First-principles data

DFT (PBE) gives rhombohedral ordered GdGa0.5Al0.5O3 (space group R-3) (remark: doubtful) a hole eff. mass (directional harmonic avg.) of 1.096 m_e.
DFT (PBE) predicts that Hf3SiO8 (space group Immm) (-1.6% uniaxial strain along [010]) has a total energy per atom referenced to zero strain of 4.170 meV atom⁻¹ and an axial stress under uniaxial loading (tensile positive) of -7.035 GPa.
WC predicts that orthorhombic chromium niobate (space group Cmmm) has a near-Fermi-level density of states (DOS, window half-width ≈ 0.2 eV) of 0.171 states/eV per atom, a spin polarisation near the Fermi level of 90.56 % and a largest local magnetic moment (spin contribution) of 2.512 μB.
DFT (PBEsol) gives tetragonal CuCa2SbO4 (space group P4/mmm) a near-Fermi-level density of states (DOS, window half-width ≈ 0.2 eV) of 0.220 states/eV per atom.
DFT (PBE) predicts that trigonal PtCoRuSi6 (space group P3m1) has a near-Fermi-level density of states (DOS, window half-width ≈ 0.2 eV) of 0.361 states/eV per atom.
DFT (PBE) gives monoclinic ordered CuIn0.5Al0.5O2 (space group C2/m) a CBM effective mass of 0.48 m_e.
GFN1-xTB (tight binding) gives a sheet of WMoS2Se2 (+0.8% uniaxial strain along a shortest lattice vector) (remark: without LO-TO splitting) an ω_max(Γ) of 395 cm⁻¹.
DFT-LDA gives CsCdAs3O6 (space group R3) (remark: doubtful) a hole eff. mass (directional harmonic avg.) of 1.061 m_e.
PBE0 predicts that In4AlP2Sb3 (space group Imm2) (-0.5% biaxial strain in the (001) plane) has a calculated Eg of 1.2 eV.
SCAN predicts that tetragonal CuAgYBaO5 (space group P4mm) ((001) biaxial strain, ε = -0.5%) has a spin polarisation near the Fermi level of -30.28 % and a largest local magnetic moment (spin contribution) of 0.312 μB.
SevenNet-0 (machine-learned potential) predicts that orthorhombic Ni2PtMn (space group Pmm2) ((001) biaxial strain, ε = +2%) (remark: doubtful: this method may have relaxed the cell to another structure than the given one) has a cell volume per atom of 13 Å3/atom.
DFT (PBE) predicts that monoclinic ordered Cd0.5Hg0.25Zn0.25Se (space group Cm) (+2% equibiaxial strain in (001), other strain components zero) has a total energy per atom referenced to zero strain of 7.037 meV atom⁻¹ and a half-trace of the in-plane stress tensor (compression negative) of 1.892 GPa.